First-principles data

Crystal; Symmetry; Case; Method; Result
Sc4SiSe2S; Cmmm; -; HISS+SOC; near-Fermi-level density of states (DOS, window half-width ≈ 0.4 eV) 0.307 states/eV per atom
Cu4I3Cl; P-43m; ε_biax = -1.5% in the (001) plane; DFT (PBEsol); effective mass of electrons 0.16 mₑ